According to r2SCAN + spin-orbit coupling, trigonal W3Se2S4 (P3m1, trigonal) (remark: The undoped crystal's own electrons and holes change the coefficient by 10 μV/K or more up to 10¹⁹ per cm³ at 900 K, and the second set's often at heavier doping and lower temperature too. Those values hang on the gap, and on giving electrons and holes the same relaxation time. r2SCAN usually makes a gap too narrow. HSE06 gives these bands a gap of 1.06 eV) has a ni(600 K) of 3.2e+16 cm⁻³ and a ni(900 K) of 8e+17 cm⁻³.

At the HSE06 + spin-orbit coupling level, PbP7 (P21/c) shows a ni(600 K) of 7.7e+14 cm⁻³ and a ni(900 K) of 8.1e+16 cm⁻³.

At the HSE06 + spin-orbit coupling level, hexagonal AgAuAl2O4 (P-6m2, hexagonal) shows a ni(900 K) of 3.9e+16 cm⁻³.

According to HSE06 + spin-orbit coupling, hexagonal AgBiSeS (P6_3mc, hexagonal) has a ni(600 K) of 2.7e+16 cm⁻³ and a ni(900 K) of 8.4e+17 cm⁻³.

At the r2SCAN + spin-orbit coupling level, triclinic ScSeS (P-1, triclinic) shows a ni(900 K) of 7.6e+16 cm⁻³.

According to HSE06 + spin-orbit coupling, trigonal TiMo2Se4S2 (P3m1, trigonal) has a ni(300 K) of 3.1e+19 cm⁻³, a ni(600 K) of 1e+20 cm⁻³ and a ni(900 K) of 1.9e+20 cm⁻³.

According to HSE06 + spin-orbit coupling, cubic La4Ge3 (I-43d, cubic) has a ni(300 K) of 1.5e+19 cm⁻³, a ni(600 K) of 3.8e+19 cm⁻³ and a ni(900 K) of 8.9e+19 cm⁻³.

According to HSE06 + spin-orbit coupling, cubic TiFeRhAl (F-43m, cubic) has a ni(900 K) of 1.5e+17 cm⁻³.

According to r2SCAN + spin-orbit coupling, RhTaO4 (I41md) (remark: The undoped crystal's own electrons and holes change the coefficient by 10 μV/K or more up to 10¹⁸ per cm³ at 900 K, and the second set's often at heavier doping and lower temperature too. Those values hang on the gap, and on giving electrons and holes the same relaxation time. r2SCAN usually makes a gap too narrow. HSE06 gives these bands a gap of 2.72 eV) has a ni(600 K) of 1.4e+15 cm⁻³ and a ni(900 K) of 2.1e+17 cm⁻³.

At the r2SCAN + spin-orbit coupling level, 4H-Ge (P63/mmc) (remark: The undoped crystal's own electrons and holes change the coefficient by 10 μV/K or more up to 10¹⁸ per cm³ at 300 K, up to 10¹⁹ at 600 K and up to 10²⁰ at 900 K, and the second set's often at heavier doping and lower temperature too. Those values, of which some even have their sign reversed, hang on the gap, and on giving electrons and holes the same relaxation time. r2SCAN usually makes a gap too narrow. HSE06 gives these bands a gap of 0.53 eV) shows a ni(300 K) of 9.3e+16 cm⁻³, a ni(600 K) of 1.9e+18 cm⁻³ and a ni(900 K) of 8.7e+18 cm⁻³.

At the HSE06 + spin-orbit coupling level, monoclinic NaSbS2 (C2/c) shows a ni(900 K) of 5.6e+15 cm⁻³.

According to r2SCAN + spin-orbit coupling, Pt3Bi2Se2 (I213) (remark: The undoped crystal's own electrons and holes change the coefficient by 10 μV/K or more up to 10²¹ per cm³ at 300 K, up to 10²¹ at 600 K and up to 10²¹ at 900 K, and the second set's often at heavier doping and lower temperature too. Those values, of which some even have their sign reversed, hang on the overlap, and on giving electrons and holes the same relaxation time. r2SCAN can close a real gap. HSE06 gives these bands no gap) has a ni(300 K) of 1.2e+21 cm⁻³, a ni(600 K) of 1.3e+21 cm⁻³ and a ni(900 K) of 1.4e+21 cm⁻³.

According to r2SCAN + spin-orbit coupling, GaAlAsP (R3m) has a ni(900 K) of 3.8e+15 cm⁻³.

At the HSE06 + spin-orbit coupling level, CdInAsS (R3m) shows a ni(600 K) of 3.1e+15 cm⁻³ and a ni(900 K) of 9e+16 cm⁻³.

According to r2SCAN + spin-orbit coupling, trigonal Mo2SeS3 (P3m1, trigonal) (remark: The undoped crystal's own electrons and holes change the coefficient by 10 μV/K or more up to 10¹⁹ per cm³ at 900 K, and the second set's often at heavier doping and lower temperature too. Those values hang on the gap, and on giving electrons and holes the same relaxation time. r2SCAN usually makes a gap too narrow. HSE06 gives these bands a gap of 1.16 eV) has a ni(600 K) of 4.3e+16 cm⁻³ and a ni(900 K) of 1.1e+18 cm⁻³.

According to r2SCAN + spin-orbit coupling, MoSb2O6 (P-1) has a ni(900 K) of 7.8e+15 cm⁻³.

According to r2SCAN + spin-orbit coupling, CdGeAsP (Cc) (remark: The undoped crystal's own electrons and holes change the coefficient by 10 μV/K or more up to 10¹⁸ per cm³ at 900 K, and the second set's often at heavier doping and lower temperature too. Those values hang on the gap, and on giving electrons and holes the same relaxation time. r2SCAN usually makes a gap too narrow. HSE06 gives these bands a gap of 1.06 eV) has a ni(600 K) of 1.1e+16 cm⁻³ and a ni(900 K) of 2.2e+17 cm⁻³.

At the HSE06 + spin-orbit coupling level, monoclinic Tc2P3 (C2/m, monoclinic) shows a ni(300 K) of 5.6e+21 cm⁻³, a ni(600 K) of 5.6e+21 cm⁻³ and a ni(900 K) of 5.6e+21 cm⁻³.

According to HSE06 + spin-orbit coupling, trigonal Bi2Sn2Te5 (P-3m1, trigonal) has a ni(300 K) of 7.7e+18 cm⁻³, a ni(600 K) of 3.2e+19 cm⁻³ and a ni(900 K) of 6.8e+19 cm⁻³.

According to HSE06 + spin-orbit coupling, PtSnSe4 (C2/m) has a ni(600 K) of 3.9e+15 cm⁻³ and a ni(900 K) of 2.2e+17 cm⁻³.

At the r2SCAN + spin-orbit coupling level, famatinite (Cu3SbS4) (remark: The undoped crystal's own electrons and holes change the coefficient by 10 μV/K or more up to 10²¹ per cm³ at 300 K, up to 10²¹ at 600 K and up to 10²¹ at 900 K, and the second set's often at heavier doping and lower temperature too. Those values hang on the overlap, and on giving electrons and holes the same relaxation time. r2SCAN can close a real gap. HSE06 gives these bands a gap of 0.43 eV) shows a ni(300 K) of 2.1e+20 cm⁻³, a ni(600 K) of 3e+20 cm⁻³ and a ni(900 K) of 4.3e+20 cm⁻³.

According to HSE06 + spin-orbit coupling, monoclinic IrSiTe (P2_1/c, monoclinic) has a ni(900 K) of 2.6e+16 cm⁻³.

At the r2SCAN + spin-orbit coupling level, WMo2Se2S4 (P3m1) (remark: The undoped crystal's own electrons and holes change the coefficient by 10 μV/K or more up to 10¹⁹ per cm³ at 900 K, and the second set's often at heavier doping and lower temperature too. Those values hang on the gap, and on giving electrons and holes the same relaxation time. r2SCAN usually makes a gap too narrow. HSE06 gives these bands a gap of 1.08 eV) shows a ni(600 K) of 4.6e+16 cm⁻³ and a ni(900 K) of 1.1e+18 cm⁻³.

At the r2SCAN + spin-orbit coupling level, tetragonal NbP (I4_1md, tetragonal) (remark: The undoped crystal's own electrons and holes change the coefficient by 10 μV/K or more up to 10²⁰ per cm³ at 300 K, up to 10²⁰ at 600 K and up to 10²¹ at 900 K, and the second set's often at heavier doping and lower temperature too. Those values, of which some even have their sign reversed, hang on the overlap, and on giving electrons and holes the same relaxation time. r2SCAN can close a real gap. HSE06 gives these bands no gap) shows a ni(300 K) of 5.7e+19 cm⁻³, a ni(600 K) of 1.4e+20 cm⁻³ and a ni(900 K) of 2.9e+20 cm⁻³.